Calculated properties

1. ordered ZnSiSb0.5As1.5 (C2), temperature: 600, bands: hse06, carriers: holes, doping: 19: phonons at Γ and the response to a field (r²SCAN) static dielectric constant used in AMSET 13.5, effective polar phonon energy 32 meV
2. Cu3TiO4 (P2/m): r²SCAN+U mass per unit volume 5.45 g cm⁻³, energy above the convex hull of competing phases 40 meV per atom